Calculated properties

* wurtzite GaN (space group P6_3mc), K_{Ga}, charge -1, spin 1/2, about Cs symmetry, nucleus: Ga with 4 N at 1.94 to 1.95 Å, 3.27 Å from the atom with the most spin: r²SCAN on HSE06 geometries (remark: the isotropic part lacks core polarization; in a test radical the isotropic part was over 25% off the all-electron value) gallium-69 contact hyperfine constant -6.07 MHz, b(⁶⁹Ga) (axial hf term, A∥ = a + 2b) 0.56 MHz
* clean Ta(110) single-crystal surface, ordered monolayer of the alcohol C12H26O (R-OH → RO* + ½ H2, R = dodecyl), 3.72 × 10¹⁴ molecules/cm², 2 per cell: rev-vdW-DF2 (remark: not checked against measurements) monolayer formation energy per molecule from the uncoated substrate and the vapor (negative values favorable) -3.16 eV, area-normalised energy of reaction between the uncoated substrate and the vapour (negative when exothermic) -11.8 eV/nm², surface work function prior to functionalisation 5.02 eV
* anatase TiO2 (space group I41/amd), K migration by the interstitial mechanism, path: the lowest for long-range travel, charge +1: DFT (r2SCAN) (remark: not checked against measurements) lowest eigenvalue of the saddle-point elastic dipole tensor relative to the orientation-averaged ground state (positive for lattice expansion) -8.2 eV, ΔP_2 (ΔP_1 ≤ ΔP_2 ≤ ΔP_3), principal values of the saddle-point elastic dipole minus the orientation-averaged ground-state dipole, positive = expansive 1.6 eV, largest principal value of the saddle-point elastic dipole tensor relative to the orientationally averaged ground-state dipole tensor (positive for lattice expansion) 20.5 eV
* single interstitial Pt atom in a-InGaZnO4, q = +2 e, averaged over the simulation cells: DFT (r2SCAN) (remark: not checked against measurements; a learned potential made the glass) effective migration barrier over 10 Å, measured from the lowest site 3.25 eV
* 4H-SiC(0001) surface with one OH bonded to each topmost Si atom, F atom (in CHF2; bonded to C; one of 2 alike) of reacted CF2 (turned into CHF2 (with H from the slab, on O)), at a coverage of 1.02/nm²: PBEsol ΔSCF on r²SCAN+rVV10 geometries (remark: an idealized termination; other products may be lower) binding energy E_b of the fluorine 1s level with respect to the vacuum level of the surface without adsorbates (calibrated to one measured line) 691.83 eV
* hydroxylated (-111) surface of monoclinic HfO2 with 2.3 terminal and 2.3 bridging OH groups per nm², surface O atom (bonded to H and Hf, and to Ga of the adsorbate; 0.1 Å above the adsorbate-free surface's top heavy atom) beside the adsorbed product of the step O-H* + GaEt3 → O-GaEt2* + C2H6, at a coverage of 0.76/nm²: r²SCAN+rVV10 (remark: the product may have lower forms) d(O–H) 0.97 Å, d(O–Hf) 2.13 Å, O–Ga(ads) bond length 1.97 Å
* cyclo[C(CH3)(NCH3)N(CH3)Si] on the Ni/Si-terminated NiSi (010) facet (axis convention b < a < c): rev-vdW-DF2 (remark: a bond is so stretched that an adsorbate may be little more than its pieces; some starts fell apart, so it may be short-lived) closest N(ads)–Si(surf) contact 1.76 Å, closest C(ads)–Si(surf) contact 2.06 Å, closest Si(ads)–Ni(surf) contact 2.24 Å, nearest-neighbor distance from adsorbate Si to surface Si 2.31 Å, max. C-N bond length (adsorbate) 1.49 Å, intramolecular C–C bond length of the adsorbed species 1.53 Å
* amorphous Ga-Zn oxide (Ga:Zn = 2:1), O atom (bonded to 2 Ga and 1 Zn; 3.07 Å from the defect) (the lower in coupling of 2 such) at an O vacancy (charge +2; the missing O was bonded to 2 Ga and 1 Zn; nearest metals Ga at 2.3 Å, Zn at 2.3 Å, Ga at 2.4 Å, Ga at 3.1 Å and Ga at 3.4 Å): DFT (r2SCAN) (remark: such values missed their lab check; a learned potential made the glass) ¹⁷O quadrupolar coupling constant C_Q 4.35 MHz, electric field gradient asymmetry parameter 0.62
* the reaction CH3OH* → CH3O* + H* on Ru(0001) precovered with 2.0 CH2CHCHCH2 per nm², 1.02 nm² cell: harmonic transition-state theory on RPBE//rev-vdW-DF2 log10 of the site-normalized backward rate constant in s⁻¹ at unit coverages, 300 °C 3.4
* aq. reaction producing ZnF(OH)(H2O)2 + SeH2 from HF + Zn(OH)(SeH)(H2O)2, un-ionized molecules at 1 M in pure water, without explicit solvation: r²SCAN-D4/SMD//B3LYP-D4 (remark: checked against only a few measurements; the continuum hydrates HF too weakly) Gibbs free energy change for the reaction at 25 °C 9.6 kJ mol⁻¹
* alpha-quartz SiO2 (space group P3_221), nearest-neighbor Ga_{Si}–S_{O} pair, defect charge +1, C1 point symmetry: DFT (r2SCAN) bond length r(S–O) in the defect centre 1.651 Å, total spin magnetic moment 0 μ_B
* subsurface interstitial H under the Al-terminated NiAl(100) surface, 1.5 H atoms/nm², most stable site 2.15 to 4.3 Å deep: BEEF-vdW on rescaled rev-vdW-DF2 geometries (remark: the same calculation in rev-vdW-DF2 missed its lab check on pure metals) energy referenced to hydrogen adsorbed on the surface 1.47 eV
* single In atom adsorbed at an A-type, square-microfaceted step of Re(0001): r²SCAN+rVV10 (remark: this method missed its lab check on barriers) terrace hopping barrier, upper terrace 0.077 eV, step-edge diffusion barrier (hopping along the step's foot) 0.336 eV, descent saddle-point energy for the hop mechanism, relative to the upper-edge adsorption site 0.175 eV, ES barrier for descent by hopping, E_saddle(step) − E_saddle(terrace) 0.208 eV, step-descent barrier by exchange, from the upper step edge 0.683 eV, E_ES (exchange), descent saddle relative to terrace saddle 0.715 eV
* TiSi2 (space group Cmcm), He diffusing interstitially, along the fastest direction [001], He pressure of 1 bar, assuming a dilute solution and no compound formation: RPBE + harmonic transition-state theory on rescaled r²SCAN geometries and vibrations (remark: not checked against measurements; the barrier within one plane is at rougher settings; reaching this path from the most stable site may cost more) log₁₀[Φ/(atoms m⁻¹ s⁻¹)] at 100 °C -50.3, log₁₀[Φ/(atoms m⁻¹ s⁻¹)] at 400 °C -20.9, log₁₀[Φ/(atoms m⁻¹ s⁻¹)] at 800 °C -7.3
* TiN (space group Fm-3m), vacancy-mediated Ir diffusion, substituting for Ti, as a complex with a vacant Ti site: DFT (r2SCAN) (remark: not checked against measurements; activation energies built on it missed their lab check) E_m (3D) 3.82 eV, highest saddle-point energy for solute jumps, relative to the most stable solute–vacancy pair 1.82 eV
* ligand-exchange equilibrium [Ru(C2H8N2)(H2O)4]²⁺ + C2H8N2 ⇌ [Ru(C2H8N2)2(H2O)2]²⁺ + 2 H2O in water, ligand, in any protonation state: ethylenediamine: r²SCAN-D4/SMD//B3LYP-D4 with 12 explicit outer waters (remark: the same calculation in ωB97M-V/SMD missed its lab check; the method's mean absolute error on like measurements is 2.9 log units; a structure keeps a stray imaginary mode) log10 K_assoc at T = 25 °C 18.5
* gas-phase protolysis Ru(Me-amd)2(CO)2 + HN(CH3)2 → Ru(N(CH3)2)(Me-amd)(CO)2 + HMe-amd, HMe-amd: N,N'-dimethylacetamidine, Me-amd: N,N'-dimethylacetamidinate: r²SCAN-D4//ωB97X-D3(BJ) (remark: the same calculation in ωB97M-V missed its lab check on activation energies; the saddle lies below the separated products) Δ‡H at 298 K (singlet PES, referenced to separated reactants) -45.2 kJ mol⁻¹
* theta-Al2O3, nearest-neighbor F_{O}–Mg_{Al} pair, charge -1, spin 1/2, on the O site with 3 Al at a mean 1.83 Å and the Al site with 6 O at a mean 1.93 Å, about C1 symmetry, nucleus: Al with 3 O at 1.77 to 1.80 Å and 1 F at 1.89 Å, with the most spin: r²SCAN on HSE06 geometries (remark: this charge is never the stable one) ²⁷Al nuclear quadrupole coupling constant (NQCC) 9.99 MHz, Voronoi spin population of the atom 0.303 electrons
* NH2/NH-terminated β-Si3N4(10-10) (4.5 NH2/nm², 4.5 NH/nm²), etch step (*N)2SiF2 + HF(g) + HF(g) → (*N)SiF3 + *NH + HF(g) (HF breaking the Si-N back bond, with a second HF as the proton's relay; once the site has reacted with 1 HF), A_cell = 1.32 nm²: transition-state theory on r²SCAN+rVV10 (remark: this method missed its lab check on barriers; a higher saddle may lie on the way; a proton is already shared or passed in the adsorbed state) base-10 logarithm of the first-order rate constant in s⁻¹ for reaction of the adsorbed reactant at 25 °C -22.0, base-10 logarithm of the first-order rate constant in s⁻¹ for reaction of the adsorbed reactant at 250 °C -7.1, base-10 logarithm of the first-order rate constant in s⁻¹ for reaction of the adsorbed reactant at 600 °C 0.8
* gas-phase dissociative ionization e⁻ + SnMe3(OMe) → SnMe3⁺ + OCH3 + 2 e⁻: CCSD(T)//ωB97X-D3(BJ) (remark: not checked against measurements) thermochemical threshold at 0 K 9.99 eV
* reaction C2H6* → 2 CH3* on Al-terminated D023-ZrAl3(110): harmonic transition-state theory on rev-vdW-DF2 (remark: this method missed its lab check on barriers) log10 of the forward rate coefficient in s⁻¹ at 200 °C -14.9, log10 of the forward rate coefficient in s⁻¹ at 300 °C -10.2, log10 of the forward rate coefficient in s⁻¹ at 400 °C -7.0, log10 of the site-normalized backward rate constant in s⁻¹ at unit coverages, 300 °C -10.5, log10 of the fraction of gas-phase collisions with the surface that lead to reaction at 300 °C -22.2
* Si3N4/Al0.25Ga0.75N system (polar Al0.25Ga0.75N orientations), N atom (bonded to 2 Al at 1.76 to 1.83 Å and 1 Ga at 1.89 Å; 2.8 Å from the defect's centre; 1.2 Å into the Al0.25Ga0.75N from the interface at the N face (000-1) of Al0.25Ga0.75N) at an N vacancy (charge +3; 3.3 Å into the Al0.25Ga0.75N from the interface at the N face (000-1) of Al0.25Ga0.75N) in a stack: PBEsol ΔSCF on HSE06 geometries (remark: atoms' shifts narrowly missed their lab check; one small model of the interface; not converged with the cell's size) E_B(N 1s, with defect) − E_B(N 1s, same atom without defect) -0.66 eV, N 1s chemical shift due to initial-state effects, relative to the same atom in the defect-free system -0.55 eV
* wurtzite AlN (space group P63mc), Be on Al's site next to Sc on Al's site, charge 0, spin 1/2, about C1 symmetry, nucleus: Al with 4 N at 1.87 to 1.90 Å, 1.88 Å from the atom with the most spin, the lower in isotropic coupling's size of 2 such: r²SCAN on HSE06 geometries ²⁷Al nuclear quadrupole coupling constant (NQCC) 4.81 MHz, Voronoi spin population of the atom -0.003 electrons
* V_C near the Al2O3/4H-SiC(0001) interface, 1.4 Å into the 4H-SiC from interface 1, the Si face, (0001), of 4H-SiC against Al2O3, at a site bonded to 4 Si, Fermi level at the VBM of 4H-SiC, against graphite: DFT (r2SCAN) (remark: one site in one model; the defect moves or rebonds away from this site; not checked against measurements) ΔE_f, charge state +2 1.54 eV, ΔE_f, charge state +1 3.17 eV